First-principles data

[hybrid DFT (HSE06)] SiO2 on 4H-SiC(11-20), C atom (bonded to 3 Si at 1.77 to 1.78 Å; 2.1 Å from the defect's centre; 5.1 Å into the 4H-SiC from the interface) at a Si vacancy (charge -3; spin moment 1 μB; 6.8 Å into the 4H-SiC from the interface) in a stack (remark: one small model of the interface): intrinsic-atomic-orbital (IAO) charge of C (ground state) = -1.19 e